Calculated properties

Q: What does r²SCAN, for one domain at 0 K give for ordered Cd0.8Zn0.2S (Cmc21)?
A: The size of the longitudinal piezoelectric coefficient d along c is 8.1 pC/N.

Q: What does r²SCAN, for one domain at 0 K give for CoAl3O6 (R3)?
A: The size of the longitudinal piezoelectric coefficient d along c is 0.4 pC/N.

Task: estimate the r²SCAN+rVV10, for one domain at 0 K result for ordered Hg0.25Zn0.75Te (Pmn21).
Answer: size of the longitudinal piezoelectric coefficient d along c 0.1 pC/N

Task: estimate the r²SCAN, for one domain at 0 K result for lanthanum yttrium oxide (R3c).
Answer: size of the longitudinal piezoelectric coefficient d along c 9.8 pC/N

Q: What does r²SCAN, for one domain at 0 K give for BaZn(BO3)F (P-6)?
A: The size of the longitudinal piezoelectric coefficient d along c is 0.0 pC/N.

Task: estimate the r²SCAN+U, for one domain at 0 K result for Co3Li3Ge6O16 (P21).
Answer: size of the longitudinal piezoelectric coefficient d along c 0.0 pC/N

Q: What does r²SCAN, for one domain at 0 K give for CrBaF5 (P212121)?
A: The size of the longitudinal piezoelectric coefficient d along c is 0.0 pC/N.

Q: What does r²SCAN+U, for one domain at 0 K give for Ba2TiSi2O8 (P4bm)?
A: The size of the longitudinal piezoelectric coefficient d along c is 7.6 pC/N.

Task: estimate the r²SCAN, for one domain at 0 K result for zinc-blende ZnS.
Answer: size of the longitudinal piezoelectric coefficient d along c 0.0 pC/N

Task: estimate the r²SCAN+rVV10, for one domain at 0 K result for B3 beryllium telluride.
Answer: size of the longitudinal piezoelectric coefficient d along c 0.0 pC/N

Q: What does r²SCAN+rVV10, for one domain at 0 K give for ScGd3O6 (Cmc21)?
A: The size of the longitudinal piezoelectric coefficient d along c is 0.1 pC/N.

Task: estimate the r²SCAN+U, for one domain at 0 K result for FeCuBi2O6 (R3).
Answer: size of the longitudinal piezoelectric coefficient d along c 17.4 pC/N